Computed values

formula; symmetry; system; method; remark; result
InBiTe2; R3m, no. 160; interstitial Bi, growth conditions giving the lowest defect formation energy; r²SCAN+rVV10 with HSE06 band edges; "further charges may be stable; The perfect crystal gains by a distortion that a defect or a carrier set off in another calculation, so it is probably unstable at 0 K, and these numbers are for the undistorted form"; "formation energy in the +1 charge state with the Fermi level at the valence band maximum 0.53 eV; formation energy in the 0 charge state with the Fermi level at the valence band maximum 0.68 eV"
AlMnSi; I4mm, no. 107; substitutional P impurity at the Si site, growth conditions giving the lowest defect formation energy; r²SCAN with HSE06 band edges; further charges may be stable; formation energy in the +1 charge state with the Fermi level at the valence band maximum 0.09 eV
In2MoO10Te2; P2_1/c, no. 14; substitutional Pr impurity at the In site, crystallographic site 4e at (0.03, 0.21, 0.19), synthesis conditions most favoring the defect; r²SCAN+rVV10 with HSE06 band edges; -; "formation energy in the +1 charge state with the Fermi level at the valence band maximum -0.13 eV; formation energy in the 0 charge state with the Fermi level at the valence band maximum 0.68 eV"
HfCa6O8; Fm-3m, no. 225; substitutional Al impurity at the Hf site, growth conditions giving the lowest defect formation energy; r²SCAN with HSE06 band edges; -; "formation energy in the 0 charge state with the Fermi level at the valence band maximum 1.91 eV; formation energy in the -1 charge state with the Fermi level at the valence band maximum 3.39 eV"
Sn4Zn3BaO12; Im-3, no. 204; Sn vacancy defect, growth conditions giving the lowest defect formation energy; r²SCAN with HSE06 band edges; -; "formation energy in the +3 charge state with the Fermi level at the valence band maximum 2.91 eV; formation energy in the 0 charge state with the Fermi level at the valence band maximum 6.37 eV; formation energy in the -1 charge state with the Fermi level at the valence band maximum 8.36 eV; formation energy in the -2 charge state with the Fermi level at the valence band maximum 10.39 eV; formation energy in the -4 charge state with the Fermi level at the valence band maximum 13.54 eV"
ilmenite-type zinc metagermanate; R-3, no. 148; substitutional Cl impurity at the O site, growth conditions giving the lowest defect formation energy; r²SCAN with HSE06 band edges; -; formation energy in the +1 charge state with the Fermi level at the valence band maximum -0.75 eV
Mg6Se5S; C2/m, no. 12; interstitial Se, growth conditions giving the lowest defect formation energy; r²SCAN with HSE06 band edges; further charges may be stable; "formation energy in the 0 charge state with the Fermi level at the valence band maximum 2.21 eV; formation energy in the -2 charge state with the Fermi level at the valence band maximum 8.66 eV"
Mg2GeSiN4; Pmn2_1, no. 31; substitutional Mn impurity at the Mg site, growth conditions giving the lowest defect formation energy; r²SCAN with HSE06 band edges; -; "formation energy in the +3 charge state with the Fermi level at the valence band maximum -0.63 eV; formation energy in the +1 charge state with the Fermi level at the valence band maximum -0.36 eV"
Na2Sb4O7; C2/c; V on Sb's site, site 8f at 0.21 0.43 0.28, in the growth that favours it most; r²SCAN with HSE06 band edges; -; "formation energy in the +1 charge state with the Fermi level at the valence band maximum -0.36 eV; formation energy in the 0 charge state with the Fermi level at the valence band maximum 2.11 eV; formation energy in the -1 charge state with the Fermi level at the valence band maximum 5.40 eV"
NaHf2As3O12; R-3c, no. 167; As-on-Hf antisite defect, growth conditions giving the lowest defect formation energy; r²SCAN with HSE06 band edges; further charges may be stable; "formation energy in the +1 charge state with the Fermi level at the valence band maximum -1.34 eV; formation energy in the -1 charge state with the Fermi level at the valence band maximum 4.48 eV"
Nb2O5; P1; Cl on O's site, site 1a at 0.62 0.4 0.85, in the growth that favours it most; r²SCAN with HSE06 band edges; further charges may be stable; "formation energy in the +1 charge state with the Fermi level at the valence band maximum -1.54 eV; formation energy in the 0 charge state with the Fermi level at the valence band maximum 1.35 eV"
SnSrSi3O9; P-6c2, no. 188; substitutional Al impurity at the Sn site, growth conditions giving the lowest defect formation energy; r²SCAN with HSE06 band edges; further charges may be stable; formation energy in the 0 charge state with the Fermi level at the valence band maximum 1.76 eV